## AgIn3As2Te2 (P-4m2, tetragonal)
HSE06 with spin-orbit coupling where it matters, averaged at 300 K, over all directions results
mean hole mass in HSE06: 0.38 mₑ